Simulation summary

low-density non-crystalline InGaZnO4 (mass density 4.75 g/cm³), O atom (neighbours Zn at 1.92 Å (which has 4 O), In at 2.09 Å (4 O), In at 2.45 Å (6 O), In at 2.48 Å (5 O); 2.73 Å from the defect) at an O vacancy (charge +2; the missing O was bonded to 2 In and 1 Zn; nearest metals In at 2.2 Å, Zn at 2.3 Å, In at 2.4 Å, Ga at 3.2 Å and In at 3.5 Å)
functional: LAK ΔSCF on r2SCAN geometries
remark: not checked against measurements; a learned potential made the glass; includes a lasting rearrangement of the glass; without the cell's charged background, about 0.2 eV higher per unit of positive charge
O 1s binding energy relative to the average for oxygen in the defect-free film: 0.03 eV

amorphous SiO2 bearing 4.1 fluorine atoms per square nanometer, O atom (in C4H8O; bonded to C, and to Si of the surface) of reacted butanal (inserted into a surface Si-O bond), coverage 0.69 per nm²
functional: PBEsol ΔSCF on r2SCAN+rVV10 geometries
remark: not checked against measurements; one small patch, and a learned potential made the glass; the surface is metastable, as it has a lower form; other products may be lower
core-level O 1s binding-energy shift (relative to O bonded to C in gaseous butanal): 0.16 eV